Crystal; Functional; Remark; Forward activation barrier from the adsorbed reactant [eV]
the reaction CHCHCHCHC* → CCHCHCHC* + H* on Ru(0001); rev-vdW-DF2; this method missed its lab check; 0.15